Calculated properties

monoclinic Zr₂Mo₃Ge₄ in P2₁/c, monoclinic was studied in PET-OMat-S (machine-learned potential), where its heat of formation equals -0.46 eV atom⁻¹. trigonal Mg₂Ga₂S₂Se₃ in P3̄m1, trigonal was studied in LDA (remark: doubtful: it includes the strain energy of another functional's geometry), where its heat of formation equals -1.01 eV atom⁻¹. monoclinic HfSnPtS₂Se₄ in Cm, monoclinic was studied in r2SCAN+D3(BJ), where its heat of formation equals -0.84 eV atom⁻¹. monoclinic Sr₃Pt₄Ge₂ in C2/m, monoclinic was studied in r2SCAN, where its heat of formation equals -0.91 eV atom⁻¹. Within TM, orthorhombic Hf₃Mo₂Pd in Cmmm, orthorhombic (remark: doubtful: it includes the strain energy of another functional's geometry) is found to have a heat of formation of -0.27 eV atom⁻¹. tetragonal AgCu₂Al in P4mm, tetragonal was studied in GAM (remark: doubtful: it includes the strain energy of another functional's geometry), where its heat of formation equals 0.00 eV atom⁻¹. V4Cr5 in C2/m was studied in PBEsol, where its heat of formation equals -0.09 eV atom⁻¹. Within MS1, SnTiO3 in P21/m (remark: doubtful: it includes the strain energy of another functional's geometry) is found to have a heat of formation of -2.39 eV atom⁻¹. cubic TaW₂Mo in F4̄3m, cubic was studied in PBEsol, where its heat of formation equals -0.11 eV atom⁻¹. trigonal Zr₁₀ZnCdPb₆ in P3̄1m, trigonal was studied in LAK (remark: doubtful: it includes the strain energy of another functional's geometry), where its heat of formation equals -0.21 eV atom⁻¹. tetragonal Ca₃Ga₂O₆ in I4/mmm, tetragonal was studied in TM (remark: doubtful: it includes the strain energy of another functional's geometry), where its heat of formation equals -2.54 eV atom⁻¹. Within mBEEF, orthorhombic Sr₂Cu₂SbAs in Imma, orthorhombic (remark: doubtful: it includes the strain energy of another functional's geometry) is found to have a heat of formation of -0.72 eV atom⁻¹. Within r2SCAN, monoclinic Mg₂Hg₂PbGe₃As₈ in C2, monoclinic is found to have a heat of formation of -0.15 eV atom⁻¹. Sr2Ag2ZrSe3S2 in C2/m was studied in SevenNet-0+D3(BJ) (machine-learned potential), where its heat of formation equals -1.35 eV atom⁻¹. Within TM, tetragonal SrLa₄ in I4/mmm, tetragonal (remark: doubtful: it includes the strain energy of another functional's geometry) is found to have a heat of formation of 0.06 eV atom⁻¹. Within PBEsol, cubic MnRhCoGe in F4̄3m, cubic is found to have a heat of formation of -0.31 eV atom⁻¹.